Simulation summary

Calculations on the yttrium titanium nitride YTi₃N₄ (Pm3̄m) with PET-OMat-S (machine-learned potential) (remark: without LO-TO splitting) yield a highest phonon wavenumber at q = 0 (without LO–TO splitting) of 678 1/cm.
Calculations on In2TeS (Ima2) (at 3 GPa) with r²SCAN yield a unit-cell edge length a of 6.729 Å, a cell parameter along the b axis of 8.010 Å, a length of lattice vector c of 8.029 Å, a theoretical density of 5.976 g/cm^3, an average nearest-neighbor distance ⟨dNN⟩ of 2.781 Å and a shortest center-to-vertex distance in the Te coordination polyhedron of 2.801 Å.